First-principles data

formula & space group & system & method & remark & result \\
\hline
Co3Pt & Pm-3m & - & PBEsol & - & density of states within about 0.4 eV of the Fermi level 1.162 states/eV per atom; spin polarisation near the Fermi level -55.57 %; largest spin moment on one atom 1.740 μB \\
tetragonal Ga₂MgSc & No. 123 & - & MACE-MPA-0 (machine-learned potential) & - & formation energy -0.46 eV per atom \\
rhombohedral SSeZr & No. 166 & in the PtSSe lattice & r²SCAN+D3(BJ) & - & mean distance to the nearest neighbour 2.543 Å; mean distance from the Zr site to its 6 nearest neighbours 2.564 Å \\
cubic AuBrCs₂ & No. 225 & - & vdW-DF-cx & doubtful & hole mass (harmonic mean over directions) 1.443 m_e \\
tetragonal Ru₂SiW & No. 123 & - & HSE06 & doubtful: it includes the strain energy of another functional's geometry & formation energy -0.47 eV per atom \\
In4AlPBi4 & I-4m2 & - & PBEsol & - & volume 33.9 Å³ per atom \\
tetragonal As₇Ga₆In & No. 119 & - & PBEsol & - & elastic constant C33 104.5 GPa; elastic constant C44 50.13 GPa; Poisson's ratio (Hill average) 0.252; Vickers hardness (empirical estimate) 6.004 GPa; longitudinal speed of sound in a polycrystal 4.727 km/s; transverse speed of sound in a polycrystal 2.724 km/s \\
hexagonal PtSiTi & No. 186 & - & PET-MAD-S 1.6 (machine-learned potential) & - & volume 15.3 Å³ per atom \\